Calculated properties

InGeSe3 (P-31m); r2SCAN; net moment: 0.00 μB/atom
tetragonal Zr8N5 (P-4m2); PBEsol; net moment: 0.00 μB/atom